r²SCAN+rVV10 predicts that cubic HfO2(111) on a BeP2(11-1) substrate has a work of separation of 1.37 J/m², a shortest distance across of 1.59 Å and an interface dipole of -0.76 eV.

r²SCAN+rVV10 gives TiNiSn(100) on an AgGaS2(101) substrate a work of separation of 1.67 J/m², a shortest distance across of 2.19 Å and an interface dipole of -0.81 eV.

r²SCAN+rVV10 predicts that Fd-3m TiW(110) [bcc (110)] on Pnma CaTiO3(001) (remark: this method failed a lab check: work of separation) has a work of separation of 2.26 J/m².

r²SCAN+rVV10 predicts that Im-3m Mo(110) on I4/mcm W2B(001) has a work of separation of 6.11 J/m², a shortest distance across of 2.57 Å and a contact potential of -0.41 eV.

r²SCAN+rVV10 gives CaZn2P2(0001) on a CaGeN2(110) substrate a work of separation of 1.17 J/m², a shortest distance across of 1.97 Å and an interface dipole of 0.96 eV.

r²SCAN+rVV10 gives CuS(0001) on a LaCu2(0001) substrate a work of separation of 3.80 J/m², a shortest distance across of 2.62 Å and a contact potential of 0.91 eV.

r²SCAN+rVV10 gives YPt3(110) on a MnF2(100) substrate (remark: this method failed a lab check: work of separation) a work of separation of 1.65 J/m².

r²SCAN+rVV10 predicts that Zr(0001) on a HfSiO4(100) substrate (remark: this method failed its lab check) has a work of separation of 1.77 J/m², a work of adhesion (at most twice the metal's surface energy) of 1.77 J/m² and a contact angle of 95 degrees.

r²SCAN+rVV10 predicts that P63/mmc Zr(10-11) on Fm-3m ThGe(100) has a work of separation of 2.84 J/m², a shortest distance across of 2.75 Å and a contact potential of 0.08 eV.

r²SCAN+rVV10 gives P63mc ZnO(11-20) on Cm ScAl3N4(010) [wurtzite (11-20)] a work of separation of 3.83 J/m², a shortest distance across of 1.84 Å and an interface dipole of 0.80 eV.

r²SCAN+rVV10 predicts that Ca3SnO(100) on a SiC(100) (F-43m) substrate has a work of separation of 2.41 J/m², a shortest distance across of 1.60 Å and an interface dipole of -2.87 eV.

r²SCAN+rVV10 gives orthorhombic BiVO4(010) on an AlN(11-20) substrate a work of separation of 2.14 J/m², a shortest distance across of 1.79 Å and an interface dipole of 0.96 eV.